Calculated properties

At the DFT (r2SCAN) level, CrPtRh (space group C2/m) shows a g(E_F) of 0.64 per eV per atom.

At the r2SCAN+rVV10 level, C15H15Hf (space group P63/m) shows a local magnetic moment on Hf of 0.34 Bohr magnetons.

According to DFT (r2SCAN), Ga2PtZr (space group Cmcm) has a rigidity modulus of 66.8 GPa, an elastic modulus of 175 GPa, a Poisson's ratio of 0.31, a calculated density of 10.5 g/cm³, a bulk modulus −V(∂P/∂V) of 154 GPa and an A^U of 0.45.

According to DFT (r2SCAN), ordered Hf0.125Ti0.875N (space group Fm-3m) has an Im ε_inter at ħω = 3 eV of 1.7 and an Im ε_inter at ħω = 5 eV of 6.3.

According to DFT (r2SCAN), Co3Ga2Ta (space group P-3m1) has a d_NN(Co–Ga) of 2.53 Å and a d_NN(Ta–Co) of 2.53 Å.

At the r2SCAN+rVV10 level, RbNaWSe4 (space group P21/m) shows a rubidium 4p occupation number per atom of 6.0, an occupied Rb 4p band centre relative to the VBM of -10.42 eV, a tungsten 5d occupation number per atom of 4.7, a selenium 4p occupation number per atom of 4.6 and an occupied Se 4p band centre relative to the VBM of -1.91 eV.

At the DFT (r2SCAN) level, InRuY3 (space group Fmmm) shows an yttrium 4d occupation number per atom of 2.0, a barycentre of the filled part of the Y 4d band referenced to the Fermi energy of -1.77 eV, a ruthenium 4d occupation number per atom of 7.5, a barycentre of the filled part of the Ru 4d band referenced to the Fermi energy of -1.98 eV, an indium 5s occupation number per atom of 1.2 and a barycentre of the filled part of the In 5s band referenced to the Fermi energy of -5.83 eV.

At the DFT (r2SCAN) level, CaN4P2 (space group Cc) shows a ratio of bulk to shear moduli (K/G) of 1.70, a compressional wave velocity of 8.18 km/s, a shear wave velocity of 4.70 km/s, an average sound velocity of 5.22 km/s, a Debye temperature of 686 K and a lower limit of lattice thermal conductivity of 1.9 W/mK.

At the DFT (r2SCAN) level, ordered Sc0.125Ga0.875N (space group Cm) shows a nitrogen 2p occupation number per atom of 4.3 and an occupied N 2p band centre relative to the VBM of -2.36 eV.

At the r2SCAN+rVV10 level, Zr2TeSe2 (space group Immm) shows a density of states at the Fermi level with spin-orbit coupling of 0.51 per eV per atom.

According to DFT (r2SCAN), In2K4O21Si8 (space group P21/c) has an energy separation between the two highest valence bands of 0.00 eV.

According to r2SCAN+rVV10, AsTe3Y4 (space group Cmmm) has a bare Drude plasma energy of 3.38 eV, a minimum unscreened plasma energy over polarizations of 3.00 eV, an energy of the lowest plasmon mode of 16.30 eV, an absorptance averaged over the solar spectrum in the opaque limit of 56 %, a T_vis of a 10 nm film of 67 % and a width of the energy range where the principal components of Re ε differ in sign of 0.00 eV.